Within r²SCAN+rVV10, the band of the symmetric C-H stretch of CH2 bonded to C and N (the higher in wavenumber of 2 such; one mode per cell) at the reacting site before the step (O)2Hf(NEtMe)2* + H2O → (O)2Hf(NEtMe)(OH)* + HNEtMe (earlier: Hf(NEtMe)4 binds at O-H and loses NEtMe as HNEtMe, then the grafted group loses NEtMe as HNEtMe to another O-H) on amorphous SiO$_2$ surface with 4.1 OH groups per nm² (cell area 1.5 nm²) (remark: one small patch, and a learned potential made the glass) is found to have a mean length of the stretching bonds of 1.099 Å and a Cartesian force constant between the bond's two atoms (along the bond) of 28.1 eV/Å².
Solute Na atoms in Mo$_3$Si (space group Pm$\bar{3}$n) (Δμ$_i$ ≤ 0 and vacancy E$_f$ ≥ 0 as the only bounds on the rich limits, no limits from other compounds) was studied in DFT (r2SCAN) (remark: not checked against measurements), where its equilibrium activation energy of diffusion as an interstitial, from its most stable site (Mo-rich) equals 6.81 eV and its equilibrium activation energy of diffusion as an interstitial, from its most stable site (Si-rich) equals 7.25 eV.
Within r²SCAN+rVV10, AlN(0001) with 75% of the surface Al atoms terminated by OH and 25% by H$_2$O, after adsorption of 1.0 HF/nm² (1.00 nm² surface cell) (remark: a rebuilt layer, which a real surface needn't reach; the polar slab has an unscreened field; the starting surface has a lower form) is found to have a mean Bader charge before the modification (surface N bonded to 1 H of the added atoms) of -2.49 e, a mean Bader charge after the modification (surface N bonded to 1 H of the added atoms) of -2.00 e, a mean length of the intact back bonds to Al before the modification (surface N bonded to 1 H of the added atoms) of 1.890 Å and a mean length of the intact back bonds to Al after the modification (surface N bonded to 1 H of the added atoms) of 1.901 Å.
Within r²SCAN+rVV10, wurtzite GaN with Mg on 16.7% of the cation sites and Hf on 16.7% of the cation sites ((0001) film at -2% biaxial strain, one quasi-random Ga32Mg8Hf8N48 cell, lowest unconstrained path found for polarization reversal in 48 formula units) (remark: not checked against measurements) is found to have a switching barrier of 87.4 meV per formula unit.
5-atom zinc cluster on the (110) surface of tantalum (lowest-energy geometry found, no chemical reaction with the support) was studied in r²SCAN+rVV10 (remark: this method missed its lab check), where its binding energy per atom against isolated adatoms (positive if bound) equals 0.10 eV, its energy to detach one atom as an isolated adatom equals 0.13 eV, its energy per atom relative to the bulk metal equals -0.38 eV, its binding energy per atom against free atoms (positive if bound) equals 2.07 eV and its energy to split into adsorbed clusters of 3 and 2 atoms equals 0.20 eV.
Be at the Ge position ($\mathrm{Be_{Ge}}$) in alpha-GeSe (chemical potentials referenced to the elemental phases) was studied in rev-vdW-DF2 with HSE06 band edges (remark: not checked against measurements), where its formation energy with Fermi level in mid gap equals -0.28 eV and its most stable charge with Fermi level in mid gap equals 0.00 e.
Within r²SCAN+rVV10, the ligand transfer Cl* + Hacac → acac* + HCl, which hands acac to the added Co atom (originally bonded to 4 Cl) on CoCl$_2$(10$\bar{1}$4) + 1 CoCl$_2$ unit (1.49 nm² surface cell) (remark: not checked against measurements) is found to have an adsorption energy before reaction (negative if bound) of -1.55 eV, a reaction energy (from the separated reactants to the separated products) of -0.78 eV, a reaction energy (from the separated reactants to the adsorbed products, before desorption) of -1.09 eV and a desorption energy of the gaseous product of 0.31 eV.
Within BEEF-vdW + harmonic transition-state theory on rescaled rev-vdW-DF2 geometries and vibrations, phosphorus in-diffusion at the stepped Ru(10$\bar{1}$5) surface (1.0 P/nm², surface → subsurface (2.15–4.3 Å), most stable sites) (remark: not checked against measurements; a lower route may have been missed) is found to have a log10 of the rate constant in s⁻¹ (200 °C) of -49.6, a log10 of the rate constant in s⁻¹ (300 °C) of -38.8 and a log10 of the rate constant in s⁻¹ (400 °C) of -31.2.
CH$_3$CH$_2$C(ads) → CH$_3$CHC(ads) + H(ads) on the Ir(100) surface was studied in rev-vdW-DF2 (remark: this method missed its lab check), where its activation barrier from the adsorbed reactant equals 0.68 eV.
Within binary-encounter-Bethe (BEB) theory on G0W0 levels//ωB97X-D3(BJ), gaseous GeH3(NH2) (name: aminogermane) (remark: not checked against measurements) is found to have a total electron-impact ionization cross section at 10 eV of 0.000446 Å², a total electron-impact ionization cross section at 12 eV of 0.241 Å², a total electron-impact ionization cross section at 15 eV of 1.22 Å², a total electron-impact ionization cross section at 20 eV of 3.04 Å², a total electron-impact ionization cross section at 30 eV of 5.54 Å² and a total electron-impact ionization cross section at 50 eV of 7.31 Å².
Within transition-state theory on RPBE//r²SCAN+rVV10, the reaction InMe3 → InMe2* + Me* (dissociative adsorption) on clean Al(111) (1.10 nm² surface cell) (remark: r2SCAN+rVV10 missed its lab check on barriers) is found to have a log10 of the rate of crossing the barrier in s⁻¹ (from the gas at 1 Torr, per free site, 400 °C) of -2.7.
An O atom (bonded to 1 H at 0.96 Å and 3 Ga at 2.02 to 2.10 Å; bonded to the added H; 1.4 Å into the β-Ga2O3 from the interface) at an O vacancy with added 2 H (charge +2; 0.6 Å into the amorphous Al2O3 from the interface) in a stack of amorphous Al$_2$O$_3$ on the ($\bar{2}$01) surface of β-Ga$_2$O$_3$ was studied in HSE06 ΔSCF (remark: atoms' shifts narrowly missed their lab check; one small model of the interface; the glass has partly ordered; atoms move off their sites), where its core-level O 1s binding-energy shift (relative to the mean line inside the β-Ga2O3 without the defect) equals 1.99 eV.
BaTiO$_3$ in the perovskite structure with 1 H_i and 1 Ti-site In per 8 f.u. (space group P1, fully optimized lattice, most stable atomic arrangement found) was studied in r²SCAN+rVV10 (remark: not checked against measurements), where its mean bond length of Ba equals 2.856 Å, its shortest bond of Ba equals 2.718 Å, its effective coordination number of Ba equals 11.8, its largest displacement of Ba from its ideal site equals 0.20 Å, its mean bond length of Ti equals 1.931 Å and its shortest bond of Ti equals 1.823 Å.
non-polar orthorhombic (Pbcn) HfO2 with N on 3.12% of the anion sites and F on 3.12% of the anion sites (stress-free, Hf32O60N2F2 cell) was studied in r²SCAN+rVV10, where its mean Bader charge of Hf equals 2.73 e, its mean Bader charge of O equals -1.37 e, its mean Bader charge of N equals -1.73 e and its mean Bader charge of F equals -0.82 e.
Within PBEsol ΔSCF on r²SCAN geometries, Na at the Mg position ($\mathrm{Na_{Mg}}$) in MgO (charge -1, atom: Mg with 6 O at 2.00 to 2.11 Å, 4.2 Å from the defect) (remark: such values missed their lab check, which had only other elements; the frozen core may make Mg's shifts 10 to 20% too large) is found to have a core-level Mg 2p binding-energy shift (relative to the perfect crystal) of -0.53 eV.
Within r²SCAN ΔSCF on r²SCAN+rVV10 geometries, a C atom (in C8H21N2Si; bonded to 3 H and C; one of 6 alike) of reacted SiH2(NHtBu)2 (split into C8H21N2Si (on Mo) and H (on Mo)) on clean Mo(110) (adsorbed at a surface density of 0.65 × 10¹⁴ per cm²) (remark: not checked against measurements; other products may be lower) is found to have a core-level C 1s binding-energy shift (relative to C bonded to 3 H and C in gaseous SiH2(NHtBu)2, after adding the adsorbate-free surface's work function) of -0.88 eV, an initial-state part of the C 1s shift (relative to C bonded to 3 H and C in gaseous SiH2(NHtBu)2, after adding the adsorbate-free surface's work function) of 1.37 eV and a final-state (screening) part of the C 1s shift (relative to C bonded to 3 H and C in gaseous SiH2(NHtBu)2, after adding the adsorbate-free surface's work function) of -2.25 eV.